{"formula": "NiAs(101̄0) deposited on Te(101̄0)", "xc": "r2SCAN+rVV10", "remark": "this method failed a lab check: work of separation", "work of separation [J/m²]": 0.67}
{"formula": "NbB(111)/Ta₃N₅(001) stack", "xc": "r2SCAN+rVV10 with HSE06 band edges", "remark": "this method failed a lab check: a barrier's change between two metals on one substrate", "electron barrier [eV]": 0.16, "hole barrier [eV]": 2.07}
{"formula": "CuBr(110) deposited on InGaP₂(100) [zincblende (110)]", "xc": "r2SCAN+rVV10", "work of separation [J/m²]": 1.10, "shortest distance across [Å]": 2.17, "interface dipole [eV]": 0.19}
{"formula": "P63/mmc NiSb(10-11) on Ima2 Sr2In2O5(100)", "xc": "r2SCAN+rVV10", "shortest distance across [Å]": 1.82, "interface dipole [eV]": -0.13}
{"formula": "a-Al₂O₃–largely disordered RuSc interface, with 4.5 interfacial O atoms per nm²", "xc": "r²SCAN", "remark": "a learned potential made the glass; this method failed its lab check", "effective work function [eV]": 3.400}
{"formula": "P42/nmc ZrO2(100) on P-4m2 InGaSb2(100) [zincblende (110)]", "xc": "r2SCAN+rVV10", "work of separation [J/m²]": 0.89, "shortest distance across [Å]": 1.83, "interface dipole [eV]": -1.43}
{"formula": "Mo₃Si(100) deposited on VTc(100)", "xc": "r2SCAN+rVV10", "work of separation [J/m²]": 4.82, "shortest distance across [Å]": 2.36, "contact potential [eV]": 0.04}
{"formula": "single-layer BiOBr on a Hf(0001) electrode", "xc": "r2SCAN+rVV10", "unrelaxed work of separation [J/m²]": 0.826, "spacing [Å]": 2.323, "work function of the contact [eV]": 4.578, "change of vacuum level on adding the sheet [eV]": -0.398}
{"formula": "amorphous Sm1O1.09N0.27 on monolayer MoSe2", "xc": "dielectric-dependent PBE0", "remark": "a learned potential made the glass; this method failed its lab check; 4f levels left out", "calculated insulator gap [eV]": 3.402}
{"formula": "Ni₃Se₂(011̄2) deposited on ZrS₃(001)", "xc": "r2SCAN+rVV10", "shortest distance across [Å]": 3.30, "interface dipole [eV]": -0.02}
{"formula": "Zn(0001) on HfO2(210) (polar orthorhombic hafnia structure)", "xc": "r2SCAN+rVV10", "remark": "this method failed a lab check: a work of adhesion's change between two substrates", "work of separation [J/m²]": 0.78, "work of adhesion (at most twice the metal's surface energy) [J/m²]": 0.78, "contact angle [degrees]": 69}
{"formula": "TiN(001) deposited on TiO2-terminated SrTiO₃(001) (cubic perovskite type)", "xc": "r2SCAN+rVV10", "spacing [Å]": 1.91}
{"formula": "Fm-3m K2SiF6(111) on Fddd Ag2SO4(001)", "xc": "r2SCAN+rVV10 with HSE06 band edges", "valence offset (film less substrate) [eV]": -3.67, "conduction offset (film less substrate) [eV]": 3.37}
{"formula": "Cr₃C₂(001) deposited on BaNb₇O₉(001)", "xc": "r2SCAN+rVV10", "work of separation [J/m²]": 1.98, "shortest distance across [Å]": 1.90, "contact potential [eV]": 1.99}
{"formula": "GaSb/In0.0625Ga0.9375As0.25Sb0.75 on GaSb(110)", "xc": "HSE06+SOC", "electron barrier from the first layer into the second [eV]": -0.404, "hole barrier from the first layer into the second [eV]": 0.066, "calculated first layer's gap [eV]": 0.593, "calculated second layer's gap [eV]": 0.255}
{"formula": "LaₓY₁₋ₓScO₃ (x = 0.5)/Ba₀.₅Sr₀.₅Zr₀.₂₅Ti₀.₇₅O₃, pseudomorphic on Ba₀.₅Sr₀.₅Zr₀.₂₅Ti₀.₇₅O₃(001)", "xc": "a dielectric-dependent hybrid+SOC", "hole barrier from the first layer into the second [eV]": -0.173, "calculated first layer's gap [eV]": 6.305, "calculated second layer's gap [eV]": 3.492}
{"formula": "Rh in contact with 6H-SiC(0001)", "xc": "r²SCAN", "interface energy [J/m²]": -0.24}
{"formula": "I4/mcm Co2B(101) on Immm CsO(011)", "xc": "r2SCAN+rVV10", "shortest distance across [Å]": 3.37, "interface dipole [eV]": 2.83}
{"formula": "Bi₂GeO₅(110)/LaAsTe(100) heterojunction", "xc": "r2SCAN+rVV10 with HSE06 band edges", "valence offset (film less substrate) [eV]": -2.86}
{"formula": "1L-GeS/1L-PtSTe", "xc": "r2SCAN+rVV10 with HSE06 band edges", "electron barrier from the lower sheet into the upper [eV]": 0.672}
{"formula": "SrZrₓTi₁₋ₓO₃ (x = 0.5)/LaScO₃, pseudomorphic on SrZr₀.₅Ti₀.₅O₃(001)", "xc": "a dielectric-dependent hybrid+SOC", "remark": "this method failed a lab check: barrier for electrons", "electron barrier from the first layer into the second [eV]": 1.747}
{"formula": "LaP(100)/cubic CdSe(100) heterojunction", "xc": "r2SCAN+rVV10 with HSE06 band edges", "valence offset (film less substrate) [eV]": 0.85, "conduction offset (film less substrate) [eV]": -0.47}
{"formula": "a-HfO₂–largely disordered W₃La interface", "xc": "r2SCAN with HSE06 band edges", "remark": "a learned potential made the glass; doubtful", "hole barrier [eV]": 4.456}
{"formula": "Ni₃Si(100) deposited on CaMg₂N₂(101̄1)", "xc": "r2SCAN+rVV10", "remark": "this method failed a lab check: work of separation", "work of separation [J/m²]": 1.83}
{"formula": "Si-site Te at the interface of TiSi₂(311) (C54 structure) with silicon (111)", "case": "0.43 × 10¹⁴ atoms per square centimeter", "xc": "r²SCAN", "remark": "an idealized interface; this method failed its lab check", "shift of the electron barrier (doped less clean) [eV]": -0.04}
{"formula": "cubic CdSe(110)/InGaAs₂(112) [zincblende (110)] heterojunction, lattice match 2", "xc": "r2SCAN+rVV10 with HSE06 band edges", "remark": "not checked against measurements", "valence offset (film less substrate) [eV]": -0.97, "conduction offset (film less substrate) [eV]": -0.14}
{"formula": "KAgO(101)/ScAl₃N₄(010) [wurtzite (11-20)] heterojunction", "xc": "r2SCAN+rVV10 with HSE06 band edges", "valence offset (film less substrate) [eV]": -0.23, "conduction offset (film less substrate) [eV]": -2.31}
{"formula": "Pb(111) deposited on RhSi(001) (FeSi type)", "xc": "r2SCAN+rVV10", "work of separation [J/m²]": 1.44, "work of adhesion (at most twice the metal's surface energy) [J/m²]": 0.93, "contact angle [degrees]": 0, "spacing [Å]": 2.26}
{"formula": "ZrNi₃ in contact with AlN(0001̄)", "xc": "r²SCAN", "interface energy [J/m²]": 1.94}
{"formula": "S in place of Ge at the interface of NiGe(212) on Ge(001)", "case": "1.55×10¹⁴ per cm²", "xc": "HSE06", "remark": "a nearly equal site gives another shift; an idealized interface; the same calculation in r2SCAN failed its lab check", "electron barrier [eV]": 0.36, "hole barrier [eV]": 0.38}
{"formula": "BaO(100) deposited on AgScSe₂(101̄2)", "xc": "r2SCAN+rVV10", "work of separation [J/m²]": 0.88, "shortest distance across [Å]": 1.88, "interface dipole [eV]": -2.38}
{"formula": "Ag(111) deposited on Nb₂O₅(110) (B-type pentoxide type)", "xc": "r2SCAN+rVV10", "remark": "this method failed a lab check: a work of adhesion's change between two substrates", "work of separation [J/m²]": 0.73, "work of adhesion (at most twice the metal's surface energy) [J/m²]": 0.73, "contact angle [degrees]": 114}